Computed values

## hydroxylated α-cristobalite SiO2(101) (single silanols, 4.9 OH/nm²), O atom (in a molecule with no bond to the surface; bonded to H and O; accepting an H bond from O) of intact adsorbed H2O2, 0.61 nm⁻² coverage
r2SCAN on r2SCAN+rVV10 geometries results
Bader atomic charge q(O) in the electronic ground state: -0.66 e